r²SCAN+rVV10 with HSE06 band edges run on TaSi2(10-11)/cubic GaN(110) Schottky contact (remark: this method failed a lab check: a barrier's change between two metals on one substrate) finished: electron barrier = 1.05 eV, hole barrier = 1.95 eV
r²SCAN+rVV10 run on Pt(110)/Sb2S3(100) finished: shortest distance across = 2.25 Å, interface dipole = 0.382 eV
DFT-r2SCAN run on calcium scandate in Pnma finished: magnetic moment = 0.00 μB/atom
r²SCAN+rVV10 run on HoRh(100)/CaO(100) (remark: this method failed a lab check: work of separation) finished: work of separation = 2.28 J/m²